Calculated properties

* ordered Ga$_{0.5}$Al$_{0.5}$Sb (P$\bar{4}$m2), Sr substituting for Al, alloy with an ordered atomic arrangement: DD-RSH-CAM shortest Sr–Sb bond length, q = 0 3.04 angstrom, Sr off-site displacement, q = 0 0.96 angstrom, shortest Sr–Sb bond length, q = -1 3.10 angstrom, Sr off-site displacement, q = -1 1.00 angstrom